DFT results

Crystal & Space group & System & Theory & Result & measured \\
\hline
Ga$_{3}$AlO$_{6}$ & P$\bar{1}$, triclinic & - & r2SCAN meta-GGA & ρ$_{calc}$ 5.42 g/cm3; formation energy ΔE$_{cp}$ relative to the most competing phases 4 meV per atom; E$_{coh}$ per atom 5.30 eV per atom & - \\
Ba$_{3}$Mo$_{2}$As$_{4}$ & Cmmm, orthorhombic & - & r2SCAN meta-GGA & ρ$_{calc}$ 5.68 g/cm3; formation energy ΔE$_{cp}$ relative to the most competing phases 70 meV per atom; E$_{coh}$ per atom 4.11 eV per atom; total DOS at the Fermi energy 0.29 per eV per atom & - \\
Gd$_{2}$VO$_{5}$ & P2$_{1}$/m, monoclinic & - & r2SCAN+U & ρ$_{calc}$ 6.76 g/cm3; formation energy ΔE$_{cp}$ relative to the most competing phases 11 meV per atom & - \\
Ni$_{3}$Ti$_{5}$Cl$_{24}$ & C2/m, monoclinic & - & r2SCAN+U+rVV10 & ρ$_{calc}$ 2.76 g/cm3; formation energy ΔE$_{cp}$ relative to the most competing phases 49 meV per atom & - \\
Y$_{3}$Ni$_{6}$N & Cm, monoclinic & - & r2SCAN meta-GGA & ρ$_{calc}$ 7.00 g/cm3; formation energy ΔE$_{cp}$ relative to the most competing phases 110 meV per atom; E$_{coh}$ per atom 5.07 eV per atom; total DOS at the Fermi energy 0.65 per eV per atom & - \\
CaMo & P2$_{1}$/m, monoclinic & - & r2SCAN meta-GGA & ρ$_{calc}$ 3.86 g/cm3; formation energy ΔE$_{cp}$ relative to the most competing phases 68 meV per atom; E$_{coh}$ per atom 3.79 eV per atom; total DOS at the Fermi energy 0.51 per eV per atom & - \\
ZrV$_{2}$O$_{5}$ & C2/c, monoclinic & - & r2SCAN+U & ρ$_{calc}$ 4.97 g/cm3; formation energy ΔE$_{cp}$ relative to the most competing phases 76 meV per atom & - \\
Pd$_{3}$InSi$_{4}$ & C2/m, monoclinic & - & r2SCAN meta-GGA & ρ$_{calc}$ 6.53 g/cm3; formation energy ΔE$_{cp}$ relative to the most competing phases 97 meV per atom; E$_{coh}$ per atom 4.49 eV per atom; total DOS at the Fermi energy 0.29 per eV per atom & - \\
BaRh$_{2}$Ge$_{2}$As$_{4}$ & P1, triclinic & - & r2SCAN meta-GGA & ρ$_{calc}$ 6.58 g/cm3; formation energy ΔE$_{cp}$ relative to the most competing phases 121 meV per atom; E$_{coh}$ per atom 4.11 eV per atom; total DOS at the Fermi energy 0.17 per eV per atom & - \\
Na$_{2}$Sn$_{3}$S$_{4}$ & R$\bar{3}$m, rhombohedral & - & r2SCAN+rVV10 & ρ$_{calc}$ 4.15 g/cm3; formation energy ΔE$_{cp}$ relative to the most competing phases 283 meV per atom; E$_{coh}$ per atom 3.31 eV per atom; total DOS at the Fermi energy 0.01 per eV per atom & - \\
ZrAs2Se5 & P-6m2 & - & r2SCAN+rVV10 & ρ$_{calc}$ 5.49 g/cm3; formation energy ΔE$_{cp}$ relative to the most competing phases 105 meV per atom; E$_{coh}$ per atom 3.78 eV per atom; total DOS at the Fermi energy 0.31 per eV per atom & - \\
Al$_{2}$RhSe$_{5}$ & P2$_{1}$/m, monoclinic & - & r2SCAN+rVV10 & ρ$_{calc}$ 4.75 g/cm3; formation energy ΔE$_{cp}$ relative to the most competing phases 31 meV per atom; E$_{coh}$ per atom 4.14 eV per atom; total DOS at the Fermi energy 0.09 per eV per atom & - \\
SrSc$_{2}$SiO$_{6}$ & P2$_{1}$2$_{1}$2$_{1}$, orthorhombic & - & r2SCAN meta-GGA & ρ$_{calc}$ 3.91 g/cm3; formation energy ΔE$_{cp}$ relative to the most competing phases 82 meV per atom; E$_{coh}$ per atom 6.64 eV per atom & - \\
rock-salt rubidium fluoride & Fm$\bar{3}$m, cubic & - & r2SCAN meta-GGA & ρ$_{calc}$ 3.88 g/cm3; formation energy ΔE$_{cp}$ relative to the most competing phases -527 meV per atom; E$_{coh}$ per atom 3.68 eV per atom & density = 3.844 g/cm³ (NaCl structure, 298 K, X-ray density, X-ray diffraction), cohesive energy = 3.8 eV per atom (NaCl structure) \\
Ta$_{11}$Te$_{4}$ & P2/m, monoclinic & no spin & r2SCAN meta-GGA & ρ$_{calc}$ 11.61 g/cm3; E$_{coh}$ per atom 6.58 eV per atom; total DOS at the Fermi energy 0.713 per eV per atom & - \\
gadolinium tantalate & P2$_{1}$/c, monoclinic & - & r2SCAN meta-GGA & ρ$_{calc}$ 8.75 g/cm3; formation energy ΔE$_{cp}$ relative to the most competing phases 19 meV per atom; E$_{coh}$ per atom 7.38 eV per atom & - \\